{"formula": "MnFe2PtPd2", "sg": "C2/m, No. 12", "case": "on the lattice of MnFe2PtNi2", "xc": "PBEsol+SOC", "magnetic moment [Bohr magnetons per atom]": 1.52}
{"formula": "CoAu5", "sg": "P4/mmm, No. 123", "case": "+1.5% biaxial strain in the (001) plane", "xc": "DFT (LDA)", "magnetic moment [Bohr magnetons per atom]": 0.28}
{"formula": "Fe2Pd3Ni3", "sg": "Pm, No. 6", "case": "+0.75% biaxial strain in the (001) plane", "xc": "LAK", "magnetic moment [Bohr magnetons per atom]": 1.17}
{"formula": "Ta3NbCo8Ga4", "sg": "Pm-3m, No. 221", "case": "spins alternating (001) planes", "xc": "DFT-PBEsol", "magnetic moment [Bohr magnetons per atom]": 0.00}